DFT results

Q: What does DFT-HSE06 give for cubic ordered PtSi0.75Ge1.25 (space group #215) (remark: doubtful)?
A: The E_mix (ref. PtSi2 and PtGe2, both Fm-3m) is 29.05 meV/atom.